DFT results

When tricarbonyl(trimethylenemethane)ruthenium adsorbed on a full inhibitor layer of (dimethylamino)dimethyl(octyl)silane (bound by SiMe2(nOct)(NMe2) + H* → SiC10H23* + C2H7N; 2.8 per nm²) on amorphous SiO₂ with 4.1 OH per 100 Å² of surface (1.45 nm² supercell) is calculated with transition-state theory on rev-vdW-DF2//r2SCAN+rVV10 (remark: not checked against measurements; one patch of a glass that a learned potential made; the slab has a lower form; with estimated vibrations), the activation energy for molecular desorption from the Arrhenius equation at 250 °C is 0.58 eV, the log10 of the first-order rate constant for molecular desorption in s⁻¹ at 150 °C is 10.6, the log10 of the first-order rate constant for molecular desorption in s⁻¹ at 250 °C is 12.0 and the log10 of the first-order rate constant for molecular desorption in s⁻¹ at 350 °C is 12.9.
We ran transition-state theory on r2SCAN+rVV10 on SiH3(NSi2H6) adsorbed on a full inhibitor layer of aniline (bound by aniline → C6H6N* + ½ H2; 2.7 per nm²), less one molecule per cell, on bare W(110) (1.48 nm² cell) (remark: not checked against measurements; with estimated vibrations) and found that its activation energy for molecular desorption from the Arrhenius equation at 250 °C is 3.75 eV, its log10(ν_des / s⁻¹) for desorption of the intact molecule at 250 °C is 21.6, its log10 of the first-order rate constant for molecular desorption in s⁻¹ at 150 °C is -23.2, its log10 of the first-order rate constant for molecular desorption in s⁻¹ at 250 °C is -14.6 and its log10 of the first-order rate constant for molecular desorption in s⁻¹ at 350 °C is -8.8.
When methoxo(methyl)bis(methylcyclopentadienyl)hafnium adsorbed on Ru(0001) slab carrying a complete H adlayer in the fcc hollows (1.01 nm² supercell) is calculated with transition-state theory on r2SCAN+rVV10 (remark: not checked against measurements; another reaction may be faster; crowded by its periodic images), the activation energy for molecular desorption from the Arrhenius equation at 250 °C is 0.82 eV, the log10(ν_des / s⁻¹) for desorption of the intact molecule at 250 °C is 18.6, the log10 of the first-order rate constant for molecular desorption in s⁻¹ at 150 °C is 8.8, the log10 of the first-order rate constant for molecular desorption in s⁻¹ at 250 °C is 10.7, the log10 of the first-order rate constant for molecular desorption in s⁻¹ at 350 °C is 12.0 and the log10 of the first-order rate constant for molecular desorption in s⁻¹ at 450 °C is 12.9.
When MoO2Cl2 adsorbed on a full inhibitor layer of aniline (bound by aniline → C6H6N* + H*; 1.7 per nm²), less one molecule per cell, on clean, unfunctionalized surface of amorphous HfO₂ (1.19 nm² supercell) is calculated with transition-state theory on optB88-vdW//r2SCAN+rVV10 (remark: not checked against measurements; one patch of a glass that a learned potential made; the reference layer relaxed to a lower form; with estimated vibrations), the activation energy for molecular desorption from the Arrhenius equation at 400 °C is 1.77 eV, the log10 of the first-order rate constant for molecular desorption in s⁻¹ at 250 °C is -0.1, the log10 of the first-order rate constant for molecular desorption in s⁻¹ at 400 °C is 3.8 and the log10 of the first-order rate constant for molecular desorption in s⁻¹ at 550 °C is 6.2.
We ran transition-state theory on optB88-vdW//r2SCAN+rVV10 on RuO4 adsorbed on a full inhibitor layer of methanesulfonic acid (bound by MeSO3H → CH3SO3* + ½ H2; 5.6 per nm²), less one molecule per cell, on TiN (100), bare (1.78 nm² supercell) (remark: not checked against measurements; with estimated vibrations) and found that its activation energy for molecular desorption from the Arrhenius equation at 250 °C is 4.01 eV, its log10 of the first-order rate constant for molecular desorption in s⁻¹ at 150 °C is -30.9, its log10 of the first-order rate constant for molecular desorption in s⁻¹ at 250 °C is -21.8 and its log10 of the first-order rate constant for molecular desorption in s⁻¹ at 350 °C is -15.6.